Simulation summary

formula, space group, case, functional, remark, "b(⁹¹Zr) (axial hf coupling, A∥ = a + 2b) [MHz]"
monoclinic ZrO2, "P21/c, no. 14", "defect pair of a carbon atom occupying an oxygen lattice site and a strontium atom occupying a zirconium lattice site, charge +1, spin 1/2, on the O site with 3 Zr at a mean 2.09 Å, about C1 symmetry, nucleus: Zr with 7 O at 2.02 to 2.42 Å and 1 C at 2.77 Å, 2.77 Å from the atom with the most spin", HSE06, this charge is never the stable one; the isotropic part lacks core polarization, -1.59
HfZrO4, "Pc, no. 7", "defect pair of a tantalum atom occupying a hafnium lattice site and an yttrium atom occupying a zirconium lattice site, polar orthorhombic phase, Hf and Zr in alternate (001) planes, charge +1, spin 1/2, about C1 symmetry, nucleus: Zr with 7 O at 1.98 to 2.32 Å, 3.1 Å from the atom with the most spin", PBEsol on HSE06 geometries, "a lower, rearranged state exists; the isotropic part lacks core polarization", -0.51